DFT results

- (111) face of Si with one Si–H bond per top-layer atom, ordered monolayer of the alkyne C8H6 (Si-H* + R-C≡CH → Si-CH=CHR*, R = phenyl), 3.91 molecules per nm², 2 per cell: rev-vdW-DF2 mean molecule–substrate bond count 1 per molecule, average C–Si bond length (molecule–surface) 1.87 Å
- Ga adatom on free-standing graphene with a divacancy having 4 edge C atoms substituted by N, where it lands: r2SCAN+rVV10 (remark: this method missed its lab check) vertical distance from the sheet midplane 0.01 Å
- adsorbed SiF on Si-terminated PtSi(011), with lattice axes ordered b < a < c, 1.58 nm² cell: rev-vdW-DF2 surface work function at 10.1 adsorbates/nm² 6.52 eV, average net Bader charge on each adsorbate at 10.1 nm^-2 0.20 e, surface work function at 11.4 adsorbates/nm² 6.21 eV, average net Bader charge on each adsorbate at 11.4 nm^-2 0.22 e, surface work function at 12.0 adsorbates/nm² 6.32 eV, average net Bader charge on each adsorbate at 12.0 nm^-2 0.20 e
- gas-phase reaction SiHMe(OEt)2 + H2O → SiH(OH)(OEt)2 + CH4: ωB97M-V//PBE0-D3(BJ) ΔrH(298 K) -110.9 kJ mol⁻¹, ΔG$_r$ at 298 K and 1 bar -108 kJ mol⁻¹, ΔG$_r$ at 500 K and 1 bar -105 kJ mol⁻¹, ΔG$_r$ at 700 K and 1 bar -102 kJ mol⁻¹
- Mo(CO)6/Co(0001), clean surface, coverage 1.19 per nm², intact: rev-vdW-DF2 (remark: at best metastable, as a reacted form is lower in r2SCAN+rVV10) shortest adsorbate–surface Mo–Co distance 2.61 Å
- cyclic CH$_2$CH$_2$CH$_2$CH$_2$CH$_2$ adsorbed on the Mo(111) surface: rev-vdW-DF2 ΔE$_{ZPE}$,ads -0.05 eV, net atoms-in-molecules (AIM) charge of the adsorbate -0.10 e, ΔΦ upon adsorption (1 adsorbate per 1.2 nm²) -0.44 eV, highest harmonic wavenumber of the adsorbate 3002 cm⁻¹
- reaction CoH(tmeda)Cl* → Co(tmeda)Cl* + H* on Al/Co-terminated CoAl(110), tmeda: tetramethylethylenediamine: optB88-vdW//rev-vdW-DF2 (remark: the same calculation in rev-vdW-DF2 missed its lab check; the program warned about an electronic state) intrinsic activation energy of the surface step, from the adsorbed reactant 0.27 eV
- silicon oxycarbide (amorphous, 9 at% C, 0 at% H, model formula Si$_{42}$C$_{10}$O$_{64}$), reaction Si-C + H2O → Si-OH + H-C of one molecule with one Si-C bond, lowest found in a search over such bonds: r2SCAN on r2SCAN+rVV10 geometries (remark: barely checked against measurements; the glass is a bond-switching model; probably about 0.2 eV too low, to judge by coupled cluster on molecules) relative TS energy ΔE$_{TS}$ (w.r.t. the gas-phase reactant and guest-free glass) 0.52 eV